Computed values

With B3LYP-D4/C-PCM, we obtain for the third transition state in the aqueous cleavage of the Ge-O bond of Ge(OH)3-OH by F⁻ (3 further explicit waters, etchant at 1 mol/L, associative path; at this point: Ge-O breaks and H transfer) a length of the Ge–O bond to the leaving group of 2.179 Å and an imaginary frequency (absolute value) of 637 cm^-1.
With B3LYP-D4/C-PCM, we obtain for the second transition structure along the aqueous reaction pathway for F⁻-mediated Ge–O scission in GeO₂ modeled as a Ge(OH)₃-OGeH₃ cluster (3 further explicit waters, etchant at 1 mol/L, associative path; at this point: 2 H transfers) a length of the Ge–O bond to the leaving group of 2.041 Å and an imaginary frequency (absolute value) of 952 cm^-1.
With B3LYP-D4/C-PCM, we obtain for the first intermediate in the aqueous cleavage of the Ge-O bond of Ge(OH)2F-OSiH3 (a cluster model of SiGe's oxide) by H2O2 (keeping its O-O bond) (3 further explicit waters, etchant at 1 mol/L, associative path; at this point: adduct) a length of the Ge–O bond to the leaving group of 1.790 Å.
With B3LYP-D4/C-PCM, we obtain for Ge(OH)₃-OGeH₃ (GeO₂ cluster model) + H2O at TS1 of aqueous Ge-O bond cleavage (3 further explicit waters, in pure water, associative path; at this point: Ge-O forms) a length of the Ge–O bond to the leaving group of 1.771 Å, an imaginary frequency (absolute value) of 86 cm^-1, a forming Ge–O bond distance of 2.424 Å and an attack angle relative to the bond to the leaving group of 82 °.
With B3LYP-D4/C-PCM, we obtain for the intermediate in the aqueous cleavage of the Ge-O bond of GeH3-OH by HCl (3 further explicit waters, etchant at 1 mol/L, its parts already together, associative path; at this point: adduct) a length of the Ge–O bond to the leaving group of 2.321 Å, a germanium–chlorine distance in the new bond of 2.381 Å and an angle between the newly formed bond and the leaving-group bond of 177 °.
Calculations on the second transition state in the aqueous cleavage of the Ge-O bond of Ge(OH)3-OGe(OH)3 (a cluster model of GeO2) by acetic acid (3 further explicit waters, etchant at 1 mol/L, associative path; at this point: H transfer) with B3LYP-D4/C-PCM yield a length of the Ge–O bond to the leaving group of 1.920 Å and an imaginary frequency (absolute value) of 492 cm^-1.
Calculations on the third intermediate in the aqueous cleavage of the Ge-O bond of GeF3-OSiH3 (a cluster model of SiGe's oxide) by HF2⁻ (3 further explicit waters, etchant at 1 mol/L, associative path; at this point: adduct) with B3LYP-D4/C-PCM yield a length of the Ge–O bond to the leaving group of 1.970 Å.
With B3LYP-D4/C-PCM, we obtain for the first transition state in the aqueous cleavage of the Ge-O bond of Ge(OH)3-OH by HF (3 further explicit waters, etchant at 1 mol/L, associative path; at this point: Ge-F forms and 2 H transfers) a length of the Ge–O bond to the leaving group of 1.790 Å, an imaginary frequency (absolute value) of 139 cm^-1, a forming Ge–F bond distance of 2.394 Å and an attack angle relative to the bond to the leaving group of 175 °.
With B3LYP-D4/C-PCM, we obtain for the GeCl₂(OH)-OGeH₃ cluster model of GeO₂ at the second transition state of Ge–O bond hydrolysis by liquid water (3 further explicit waters, in pure water, associative path; at this point: H transfer) a length of the Ge–O bond to the leaving group of 1.782 Å and an imaginary frequency (absolute value) of 562 cm^-1.
Calculations on the GeO₂ model cluster Ge(OH)₃-OGe(OH)₃ at the second transition state of its germanium–oxygen bond scission by HF in aqueous medium (3 further explicit waters, etchant at 1 mol/L, associative path; at this point: H transfer) with B3LYP-D4/C-PCM yield a length of the Ge–O bond to the leaving group of 1.953 Å and an imaginary frequency (absolute value) of 556 cm^-1.
Calculations on the fourth transition state in the aqueous cleavage of the Ge-O bond of Ge(OH)2F-OSiH3 (a cluster model of SiGe's oxide) by HF2⁻ (3 further explicit waters, etchant at 1 mol/L, associative path; at this point: Ge-O breaks) with B3LYP-D4/C-PCM yield a length of the Ge–O bond to the leaving group of 2.890 Å and an imaginary frequency (absolute value) of 59 cm^-1.
Calculations on the fourth intermediate in the aqueous cleavage of the Ge-O bond of Ge(OH)3-OSiH3 (a cluster model of SiGe's oxide) by two HF (3 further explicit waters, etchant at 1 mol/L, its parts already together, associative path; at this point: adduct) with B3LYP-D4/C-PCM yield a length of the Ge–O bond to the leaving group of 2.020 Å.
Calculations on gaseous GeOCl⁻ (singlet, anion of: chlorooxogermanium) with ωB97X-D3(BJ) yield a d(Ge–O) of 1.659 Å, a d(Ge–Cl) of 2.421 Å and an angle Cl-Ge-O of 106 °.
With B3LYP-D4/C-PCM, we obtain for the first transition state in the aqueous cleavage of the Ge-O bond of GeCl2(OH)-OGeH3 (a cluster model of GeO2) by HF with H3O⁺ (3 further explicit waters, etchant at 1 mol/L, its parts already together, associative path; at this point: Ge-F forms and H transfer) a length of the Ge–O bond to the leaving group of 1.768 Å, an imaginary frequency (absolute value) of 193 cm^-1, a forming Ge–F bond distance of 2.375 Å and an attack angle relative to the bond to the leaving group of 81 °.
Calculations on the first transition state in the aqueous cleavage of the Ge-O bond of GeH3-OH by HCl (3 further explicit waters, etchant at 1 mol/L, its parts already together, associative path; at this point: Ge-Cl forms and 2 H transfers) with B3LYP-D4/C-PCM yield a length of the Ge–O bond to the leaving group of 1.879 Å, an imaginary frequency (absolute value) of 515 cm^-1, a forming Ge–Cl bond distance of 3.142 Å and an attack angle relative to the bond to the leaving group of 171 °.
Calculations on gaseous Ge(OEt)2⁻ (doublet, anion of: diethoxogermanium) with ωB97X-D3(BJ) yield a distance from central Ge to ligand O of 1.890 Å and an O–Ge–O angle of 96 °.
With B3LYP-D4/C-PCM, we obtain for the first intermediate in the aqueous cleavage of the Ge-O bond of Ge(OH)3-OSiH3 (a cluster model of SiGe's oxide) by acetic acid (3 further explicit waters, etchant at 1 mol/L, associative path; at this point: adduct) a length of the Ge–O bond to the leaving group of 1.792 Å.
Calculations on gaseous GeOF2 (name: difluorooxogermanium) with ωB97X-D3(BJ) yield a d(Ge–O) of 1.618 Å, a distance from central Ge to ligand F of 1.704 Å, a F–Ge–F angle of 101 ° and an angle F-Ge-O of 129 °.
Calculations on the third transition state in the aqueous cleavage of the Ge-O bond of Ge(OH)F2-OGe(OH)3 (a cluster model of GeO2) by H2O2 (keeping its O-O bond) (3 further explicit waters, etchant at 1 mol/L, associative path; at this point: H transfer) with B3LYP-D4/C-PCM yield a length of the Ge–O bond to the leaving group of 1.847 Å and an imaginary frequency (absolute value) of 248 cm^-1.
With B3LYP-D4/C-PCM, we obtain for the second transition state in the aqueous cleavage of the Ge-O bond of Ge(OH)3-OSi(OH)3 (a cluster model of SiGe's oxide) by HCl (3 further explicit waters, etchant at 1 mol/L, its parts already together, associative path; at this point: H transfer) a length of the Ge–O bond to the leaving group of 1.981 Å and an imaginary frequency (absolute value) of 518 cm^-1.
Calculations on the fourth intermediate in the aqueous cleavage of the Ge-O bond of GeF3-OGe(OH)3 (a cluster model of GeO2) by H2O2 (keeping its O-O bond) (3 further explicit waters, etchant at 1 mol/L, associative path; at this point: adduct) with B3LYP-D4/C-PCM yield a length of the Ge–O bond to the leaving group of 1.985 Å.
Calculations on the second transition state in the aqueous cleavage of the Ge-O bond of Ge(OH)3-OGe(OH)3 (a cluster model of GeO2) by HO2⁻ (keeping its O-O bond) (3 further explicit waters, etchant at 1 mol/L, associative path; at this point: Ge-O breaks) with B3LYP-D4/C-PCM yield a length of the Ge–O bond to the leaving group of 2.630 Å and an imaginary frequency (absolute value) of 63 cm^-1.
With ωB97X-D3(BJ), we obtain for gaseous GeOF (name: fluorooxogermanium) a d(Ge–O) of 1.677 Å, a d(Ge–F) of 1.743 Å and an angle F-Ge-O of 116 °.
Calculations on the second intermediate in the aqueous cleavage of the Ge-O bond of Ge(OH)2F-OSiH3 (a cluster model of SiGe's oxide) by F⁻ (3 further explicit waters, etchant at 1 mol/L, associative path; at this point: adduct) with B3LYP-D4/C-PCM yield a length of the Ge–O bond to the leaving group of 1.844 Å.
Calculations on the first transition state in the aqueous cleavage of the Ge-O bond of GeH2(SiH3)-OH (a cluster model of SiGe) by HF (3 further explicit waters, etchant at 1 mol/L, associative path; at this point: Ge-F forms and 4 H transfers) with B3LYP-D4/C-PCM yield a length of the Ge–O bond to the leaving group of 1.967 Å, an imaginary frequency (absolute value) of 470 cm^-1, a forming Ge–F bond distance of 2.182 Å and an attack angle relative to the bond to the leaving group of 171 °.
Calculations on the TS3 structure on the Ge–O cleavage pathway of Ge(OH)₃-OGeH₃ (a molecular model of GeO₂) reacting with HF in water (3 further explicit waters, etchant at 1 mol/L, associative path; at this point: Ge-O breaks) with B3LYP-D4/C-PCM yield a length of the Ge–O bond to the leaving group of 2.800 Å and an imaginary frequency (absolute value) of 42 cm^-1.
With B3LYP-D4/C-PCM, we obtain for the TS3 structure on the Ge–O cleavage pathway of Ge(OH)₃-OGe(OH)₃ (a molecular model of GeO₂) reacting with HF in water (3 further explicit waters, etchant at 1 mol/L, associative path; at this point: Ge-O breaks) a length of the Ge–O bond to the leaving group of 2.639 Å and an imaginary frequency (absolute value) of 39 cm^-1.
Calculations on the intermediate in the aqueous cleavage of the Ge-O bond of GeH2(GeH3)-OH (a cluster model of germanium) by HF2⁻ (3 further explicit waters, etchant at 1 mol/L, associative path; at this point: adduct) with B3LYP-D4/C-PCM yield a length of the Ge–O bond to the leaving group of 2.399 Å, a germanium–fluorine distance in the new bond of 1.885 Å and an angle between the newly formed bond and the leaving-group bond of 175 °.
With B3LYP-D4/C-PCM, we obtain for the third transition state in the aqueous cleavage of the Ge-O bond of Ge(OH)F2-OGe(OH)3 (a cluster model of GeO2) by acid hydrolysis with H3O⁺ (3 further explicit waters, etchant at 1 mol/L, associative path; at this point: H transfer) a length of the Ge–O bond to the leaving group of 1.915 Å and an imaginary frequency (absolute value) of 434 cm^-1.
With B3LYP-D4/C-PCM, we obtain for the second transition state in the aqueous cleavage of the Ge-O bond of Ge(OH)3-OGe(OH)3 (a cluster model of GeO2) by NH2OH (by its O) (3 further explicit waters, etchant at 1 mol/L, associative path; at this point: H transfer) a length of the Ge–O bond to the leaving group of 1.999 Å and an imaginary frequency (absolute value) of 629 cm^-1.
With ωB97X-D3(BJ), we obtain for gaseous GeO2 (name: germanium dioxide) a distance from central Ge to ligand O of 1.611 Å and an O–Ge–O angle of 180 °.
Calculations on the third transition state in the aqueous cleavage of the Ge-O bond of Ge(OH)3-OGe(OH)3 (a cluster model of GeO2) by H2O2 (keeping its O-O bond) (3 further explicit waters, etchant at 1 mol/L, associative path; at this point: Ge-O breaks) with B3LYP-D4/C-PCM yield a length of the Ge–O bond to the leaving group of 2.439 Å and an imaginary frequency (absolute value) of 68 cm^-1.